DFT results

Compound  Space group  System  Functional  Remark  Result
amorphous HfO₂ surface with an OH density of 6.7 nm⁻²  -  reaction [C6H6N]* + Ru(tmm)(CO)3 → [C6H6N]Ru(tmm)(CO)2* + CO (Ru(tmm)(CO)3 = tricarbonyl(trimethylenemethane)ruthenium) at a full inhibitor layer of aniline (bound by aniline + OH* → C6H6N* + H2O; 4.2 per nm²), less one molecule per cell,, 1.19 nm² cell  rev-vdW-DF2//r2SCAN+rVV10  not checked against measurements; one patch of a glass that a learned potential made  reaction energy from the separated reactants to the adsorbed products 1.39 eV; reaction energy between isolated reactants and isolated products 1.51 eV
MoO2(acac)2 adsorbed on Mo(111)  -  acac: acetylacetonate  RPBE//rev-vdW-DF2  the same calculation in rev-vdW-DF2 missed its lab check on binding energies; some starts fell apart, so it may be short-lived  adsorption free energy in the harmonic approximation at 200 °C and 10 Pa -1.64 eV; adsorption free energy in the harmonic approximation at 300 °C and 10 Pa -1.26 eV; adsorption free energy in the harmonic approximation at 400 °C and 10 Pa -0.89 eV
a-Si₃N₄ slab terminated by NH₂ (4.3 nm⁻²) and NH (4.3 nm⁻²)  -  reaction Si(OH)(OtBu)3 → C12H27O4Si* + H* (by O-H scission, opening one of the surface's Si-N bonds; Si(OH)(OtBu)3 = tris(tert-butoxy)(hydroxy)silane), 1.16 nm² cell  ωB97M-V//r2SCAN+rVV10  r2SCAN+rVV10 missed its lab check on barriers; a lower path may exist; crowded by its periodic images; its edge-sharing tetrahedra may be unusually reactive; one patch of a glass that a learned potential made; the slab has a lower form  surface reaction barrier starting from the adsorbed state 0.92 eV; saddle-point energy relative to the isolated reactants -0.60 eV
boron nitride  F4̄3m  Mg substituting for B at the (111) coherent twin boundary, a rotation twin, charge -1  r2SCAN  not checked against measurements  dopant segregation energy at the site closest to the fault plane, taken from the side of the polar fault with the lower dopant energy, negative values meaning segregation is favored -0.128 eV; dopant segregation energy at the most favorable site near the fault, taken from the side of the polar fault with the lower dopant energy, negative values meaning segregation is favored -0.339 eV
a 5-atom Ta cluster on bare GaN(10-10)  -  lowest flat-lying form  r2SCAN+rVV10  -  closest Ta···Ta contact within the cluster 2.51 angstrom; nearest-neighbor distance to a surface N atom 1.92 angstrom; Bader charge transfer from the cluster to the support (positive when the cluster loses electrons) 2.81 e; net spin magnetization of the cluster by Hirshfeld partitioning 1.7 μ_B; metal–support adhesion energy of the whole cluster, with the free cluster held in its adsorbed shape (positive if bound) 17.06 eV
gas-phase dissociative ionization e⁻ + HfMeF2 → HfF2 + CH3⁺ + 2 e⁻  -  -  B2GP-PLYP-D3(BJ)//ωB97X-D3(BJ)  not checked against measurements; the spin-orbit correction may lower a closed shell slightly too much  thermochemical threshold at 0 K 12.75 eV
gas-phase oxidative addition Ir(MeCp) + CH4 → IrH(MeCp)(CH3)  -  -  transition-state theory with Eckart tunneling on r2SCAN-D4//ωB97X-D3(BJ)  the same calculation in ωB97M-V missed its lab check on rates; a lower saddle may exist; one step's saddle wasn't found in DFT; needs a change of spin, so may be far slower; overstated, as the saddle lies below the reactants; may be far slower at low pressure; strong spin-orbit coupling is left out  log₁₀ k∞ at 100 °C (singlet PES, k∞ in cm³ molec⁻¹ s⁻¹) -9.4; log₁₀ k∞ at 200 °C (singlet PES, k∞ in cm³ molec⁻¹ s⁻¹) -9.8; log₁₀ k∞ at 300 °C (singlet PES, k∞ in cm³ molec⁻¹ s⁻¹) -10.3; log₁₀ k∞ at 400 °C (singlet PES, k∞ in cm³ molec⁻¹ s⁻¹) -10.7
substitutional Al impurity at a lattice site 2.3 Å beneath the (101̄1) surface of Ru  -  -  rev-vdW-DF2  -  signed vertical distance of Al above the clean slab's top atoms -2.31 angstrom; off-center displacement of Al 0.03 angstrom; nearest-neighbor Al–Ru distance 2.60 angstrom; Bader charge on Al 1.95 e; maximal displacement magnitude among host atoms 0.04 angstrom
amorphous InGaZnO4 of low density (5.24 g/cm³)  -  O atom (bonded to 2 In and 2 Zn; 3.74 Å from the defect) at an O vacancy holding two H (charge 0; as two H on metals; the missing O was bonded to 2 In and 2 Zn; nearest metals In at 1.9 Å, In at 2.2 Å, Zn at 2.3 Å, Zn at 2.3 Å and Ga at 3.4 Å)  HSE06 on r2SCAN geometries  such values missed their lab check; a learned potential made the glass  C_Q (e²qQ/h) of ¹⁷O 2.09 MHz
α-cristobalite SiO2(101) with 4.9 single silanols per nm²  -  ordered monolayer of the silanetriol C6H8O3Si (O-H* + R-Si(OH)3 → O-Si(OH)2R* + H2O, R = phenyl), 2.45 molecules per nm², 1 per cell  r2SCAN+rVV10 on rev-vdW-DF2 geometries  this kind of calculation missed its lab check; such changes were mostly too negative; the silanes aren't cross-linked  Φ_coated − Φ_uncoated (step in E_vac at zero band bending) 0.24 eV
B4C  Cm  interstitial Cr  HSE06  a lower state may be missing; less sure for a partly filled d or f shell; the host's gap may be too narrow; this method missed its lab check  transition level ε(-1/-2) measured from the VBM 3.28 eV; transition level ε(-1/-2) measured down from the CBM 0.52 eV
O_i in a-In-Ga-O (In:Ga = 1:1)  -  at a site where it rests at charge 0 as a peroxide ion, with O bonded to Ga at 1.97 Å, In at 2.23 Å, In at 2.53 Å, and O bonded to Ga at 1.85 Å, In at 2.34 Å, Fermi level at the conduction band minimum, against ½O2  HISS  a learned potential made the glass; not checked against measurements, and a related check on crystals missed; a single hole may be bound too weakly; one site in one model  formation energy of the defect in the -1 charge state 0.66 eV
clean (1̄11) facet of m-ZrO₂  -  etch step *Zr + *OH + HCl(g) → *Zr-Cl + H2O(g) (HCl turning OH into H2O; once the site has reacted with 1 HCl), 1.33 nm² cell  HSE06-D3(BJ)//r2SCAN+rVV10  not checked against measurements  E(TS) − E(adsorbed state) 0.06 eV; ΔETS (relative to the separated reactants) -0.44 eV; reverse barrier height referenced to the adsorbed products 0.57 eV
c-silicon  -  defect pair of interstitial N and interstitial C, charge 0, spin 1/2, about Cs symmetry, nucleus: Si with 4 Si at 2.32 to 2.36 Å, 3.36 Å from the atom with the most spin, mean of 2 alike  DD-PBE0 on HSE06 geometries  -  Voronoi spin population of the atom 0.040 electrons
amorphous Ga-Zn oxide (Ga:Zn = 1:1)  -  O atom (bonded to 3 Ga; 3.67 Å from the defect) at an O vacancy holding two H (charge 0; as two H on metals; the missing O was bonded to 2 Ga and 1 Zn; nearest metals Ga at 1.8 Å, Zn at 1.9 Å, Ga at 2.2 Å, Zn at 3.2 Å and Ga at 3.2 Å)  r2SCAN  not checked against measurements; a learned potential made the glass; with the core hole its sign may differ  O 1s XPS binding energy shift (initial-state approximation) referenced to the mean of all O sites in the defect-free film 0.41 eV; O 1s binding energy shift without final-state effects, relative to the same atom in the absence of the defect 0.01 eV
rhombohedral yttrium oxyfluoride  -  interstitial H, in the growth that favours it most, with chemical potentials relative to the elements of -0.71 eV for H  r2SCAN with HSE06 band edges  a lower state may be missing; not checked against measurements  formation energy E_f of the defect with charge +1 for a Fermi level at the top of the valence band -1.85 eV; formation energy E_f of the defect with charge -1 for a Fermi level at the top of the valence band 5.90 eV; energy of defect formation with the Fermi level at the gap centre 1.47 eV